Q: What does HSE06 on r²SCAN geometries give for an In atom (neighbours O at 2.09, 2.17, 2.19, 2.34, 2.36 and 2.40 Å; nearest metal Ga at 3.00 Å; 5.04 Å from the defect) at an O vacancy holding one H (charge 0; as H on metal; the missing O was bonded to 2 In and 1 Zn; nearest metals In at 2.1 Å, Zn at 2.2 Å, In at 2.4 Å, Ga at 3.1 Å and Ga at 3.8 Å) in amorphous InGaZnO<sub>4</sub> with a low mass density of 4.75 g cm⁻³ (remark: a learned potential made the glass; it may ionize in a larger cell; this form is never the stable one in HSE06)?
A: The site-projected s spin magnetisation (PAW sphere) is 0.012 electrons, the p component of the local spin magnetization in the PAW sphere is 0.006 electrons and the d-projected spin population within the atomic PAW sphere is 0.001 electrons.

Task: estimate the DFT (r2SCAN) result for an In atom (neighbours O at 2.11, 2.14, 2.19, 2.21, 2.33 and 2.45 Å; nearest metal Ga at 3.04 Å; 4.19 Å from the defect) at an O vacancy holding one H (charge 0; as H on metal; the missing O was bonded to 2 Ga and 1 Zn; nearest metals Ga at 1.8 Å, Ga at 1.9 Å, Zn at 2.1 Å, Zn at 3.5 Å and In at 3.7 Å) in amorphous In-Ga-Zn oxide (In:Ga:Zn = 1:4:1) (remark: a learned potential made the glass; it may ionize in a larger cell; this form is never the stable one in HSE06).
Answer: site-projected s spin magnetisation (PAW sphere) 0.002 electrons, p component of the local spin magnetization in the PAW sphere 0.000 electrons and d-projected spin population within the atomic PAW sphere 0.000 electrons